Calculated properties

r²SCAN+rVV10 gives tetragonal AlInP₂(001) [zincblende (100)] with an orthorhombic Cu₃Sn(001) overlayer (remark: this method failed a lab check: work of separation) an ideal work of separation (W_sep) of 1.25 J m⁻².
r2SCAN gives orthorhombic SrS₃ (Aea2, No. 41) a total magnetic moment per atom of 0.0 Bohr magnetons per atom.
r²SCAN+rVV10 predicts that fcc Cu(100) with a trigonal HfTe₂(0001) overlayer, coincidence cell 3 has an ideal work of separation (W_sep) of 1.03 J m⁻², a minimum atom–atom distance between film and substrate of 2.54 Å and a work function difference (HfTe₂ minus Cu) of 0.230 eV.
r²SCAN+rVV10 with HSE06 band edges predicts that Pm-3n Nb3Te(100) on P-1 HfZrO4(001) [baddeleyite (001)] (remark: this method failed a lab check: a barrier's change between two metals on one substrate) has an n-type barrier height of 1.30 eV and a p-type barrier height of 4.07 eV.